Simulation summary

Ba2ZrSnO6 (Fm-3m, No. 225); rigid-ion Morse (force field); bulk modulus K 166 GPa
Mg2Pd3Zn4 (C2/m, No. 12), (0 0 1)-oriented surface, 15.0 Å thick; vdW-DF-cx; average DOS within approximately ±0.2 eV of the Fermi level 0.314 states/eV per atom
Rb3FeO3 (C2/m); r2SCAN+rVV10; calculated maximum bandgap in the neighbourhood of the Fermi energy 2.000 eV; calculated gap between the highest occupied and lowest unoccupied levels 2.000 eV
AgHg2GaSe4 (I-42m, No. 121), neutral interstitial gallium (Ga_i), supercell size: 32 atoms, reference: pure elements; GGA-PBEsol (remark: doubtful); formation enthalpy 1.37 eV
Ba2SrMg2As4 (C2/m, No. 12); PBEsol+D3(BJ); calculated band gap 0.00 eV
AlBP2 (Pmn21, No. 31), (1 0 0)-oriented surface, 12.1 Å thick; HSE; conduction band minimum below the vacuum level 3.68 eV
PtNi2Cu3 (P3m1, No. 156), (11-20)-oriented surface, 7.8 Å thick; GGA-PBEsol; nearest-neighbor distance averaged over all atoms 2.416 Å; film thickness measured between the outermost atomic centers 6.756 Å; shortest interatomic distance d_min 2.311 Å
MgCd2Zn3S6 (P3m1); RS-DDH; calculated maximum bandgap in the neighbourhood of the Fermi energy 2.889 eV; calculated gap between the highest occupied and lowest unoccupied levels 2.889 eV
Cs2SrPb2Se4 (C2/m), neutral Cs interstitial, 27-atom cell, from the pure elements; r²SCAN (remark: doubtful); formation enthalpy 0.56 eV
CrIr3 (Pm-3m), (111) surface, 8.7 Å film; r²SCAN; magnetic moment 0.46 μB/atom
LuCuO3 (Pnma, No. 62); r²SCAN (remark: doubtful); directionally averaged hole effective mass (harmonic mean) 2.657 m0
SrAuAs (P63/mmc, No. 194), (11-20)-oriented surface, 8.9 Å thick; r²SCAN; conduction band minimum below the vacuum level 3.21 eV
HfTi3S8 (R-3m, No. 166); HSE; calculated band gap 0.38 eV
ZrBrCl, two-dimensional (2D) nanosheet; GGA-PBEsol; conduction band minimum below the vacuum level 3.92 eV
Zn2Cr3GaSe8 (R-3m, No. 166), neutral interstitial gallium (Ga_i), supercell size: 28 atoms, reference: pure elements; r²SCAN (remark: not the ground state); formation enthalpy 2.07 eV
platinum disulfide (PtS2) (R-3m, No. 166), two-dimensional (2D) nanosheet, N = 3 layers; rev-vdW-DF2; VBM depth below vacuum 5.82 eV
IrRhZn4Si2, (11-20) film, about 8 Å thick, with Co for the outermost Ir; vdW-DF-C09; calculated band gap 0.00 eV
ZrNi2Si2 (I4/mmm, No. 139), iron replacing nickel (FeNi), 1 out of 10; r2SCAN+rVV10; energy of substitution 0.95 eV
MgAuIn (F-43m, No. 216), (1 1 0)-oriented surface, 4.5 Å thick; r²SCAN; E_surf 0.84 J m⁻²
Al5P4Sb (I-4, No. 82), (1 0 0)-oriented surface, 8.8 Å thick; r2SCAN+rVV10; calculated direct band gap 0.865 eV
Ru2Ni3Al5 (Cmmm, No. 65), (1 0 0)-oriented surface, 6.1 Å thick; r²SCAN; WF 4.84 eV
Be2SeTe (I-42d, No. 122), (1 1 0)-oriented surface, 7.6 Å thick; HSE; conduction band minimum below the vacuum level 3.24 eV
FePt2Ni (P4mm, No. 99), aluminum replacing iron (AlFe), 1 out of 8; r²SCAN; relative change in volume per atom 0.186 %
Y4CN (Imma, No. 74); r2SCAN+rVV10+SOC (remark: doubtful: it includes the strain energy of another functional's geometry); ΔE_f -0.89 eV per atom